Calculated properties

crystal; case; method; remark; result
(110) face of bare molybdenum; ordered monolayer of the thiol C2H6S (R-SH → RS* + ½ H2, R = ethyl), surface density 4.09 molecules per nm², 2 in each cell; rev-vdW-DF2; not checked against measurements; "reaction energy per molecule (from the uncoated surface and the gas, negative if favourable) -2.59 eV; reaction energy per area (from the uncoated surface and the gas, negative if favourable) -10.6 eV/nm²; work function of the uncoated surface 4.85 eV"
(110) face of bare tungsten; ordered monolayer of the thiol C11H22S (R-SH → RS* + ½ H2, R = undec-10-enyl), surface density 4.72 molecules per nm², 1 in each cell; r2SCAN+rVV10 on rev-vdW-DF2 geometries; not checked against measurements; "reaction energy per molecule (from the uncoated surface and the gas, negative if favourable) -3.44 eV; work function of the uncoated surface 5.02 eV"
Si(111), with one H on each top Si atom; ordered monolayer of the alkene C13H26 (Si-H* + R-CH=CH2 → Si-CH2CH2R*, R = undecyl), 3.13 molecules per nm², 2 per cell; optB88-vdW on rev-vdW-DF2 geometries; not checked against measurements; reaction energy per molecule (from the uncoated surface and the gas, negative if favourable) -2.58 eV
(101) surface of α-cristobalite SiO2 with a single-silanol density of 4.9 nm⁻²; ordered monolayer of the silanetriol C4H12O3Si (O-H* + R-Si(OH)3 → O-Si(OH)2R* + H2O, R = butyl), surface density 4.9 molecules per nm², 2 in each cell; optB88-vdW on rev-vdW-DF2 geometries; "not checked against measurements; the silanes aren't cross-linked"; reaction energy per molecule (from the uncoated surface and the gas, negative if favourable) -1.21 eV